{"formula": "Se₃Ta₂", "sg": "P2₁/m", "case": "(001) biaxial strain, ε = +3%", "xc": "PET-OMat-S (machine-learned potential)", "volume [Å^3/atom]": 21.3}
{"formula": "CoNiPd₂Si₄", "sg": "Pm", "xc": "PBEsol", "volume [Å^3/atom]": 13.1}
{"formula": "In8Al2N8BiSb", "sg": "Pm", "xc": "PET-MAD-S 1.6 (machine-learned potential)", "volume [Å^3/atom]": 17.7}
{"formula": "Pb₅SrTe₆", "sg": "C2/m", "xc": "PET-MAD-S 1.6 (machine-learned potential)", "volume [Å^3/atom]": 35.5}
{"formula": "Zn3SnHg2S6", "sg": "P1", "case": "-1.2% uniaxial strain along [100]", "xc": "HSE06", "volume [Å^3/atom]": 23.7}
{"formula": "Cs₂F₆KRh", "sg": "Fm3̄m", "xc": "HSE06", "volume [Å^3/atom]": 19.1}
{"formula": "Mo₂Ru₃", "sg": "P3m1", "case": "+1.5% uniaxial deformation along [0001]", "xc": "PET-OMAD-S (machine-learned potential)", "volume [Å^3/atom]": 14.2}
{"formula": "NbO₈VY₂", "sg": "I4̄m2", "xc": "PBEsol", "volume [Å^3/atom]": 13.7}
{"formula": "Hf3Si4C7", "sg": "R3m", "xc": "r2SCAN", "volume [Å^3/atom]": 12.7}
{"formula": "Ge₁₀PbSn₅", "sg": "P3m1", "xc": "PET-OMat-S (machine-learned potential)", "volume [Å^3/atom]": 29.0}
{"formula": "Hg₂SSnTe₂", "sg": "P3m1", "xc": "PBEsol", "volume [Å^3/atom]": 31.6}
{"formula": "As₂CsO₇V", "sg": "C2", "case": "(010) biaxial strain, ε = +3%", "xc": "PBEsol", "volume [Å^3/atom]": 19.6}
{"formula": "Cs2NaZnF6", "sg": "Fm-3m", "xc": "WC", "volume [Å^3/atom]": 16.4}
{"formula": "Mn₅Ru", "sg": "Amm2", "xc": "r2SCAN+rVV10", "volume [Å^3/atom]": 10.9}
{"formula": "Co₃FePd", "sg": "P1", "case": "atomic ordering with Cm symmetry", "xc": "PBEsol", "volume [Å^3/atom]": 11.5}
{"formula": "AuPd3", "sg": "Cmmm", "xc": "PBEsol", "volume [Å^3/atom]": 15.2}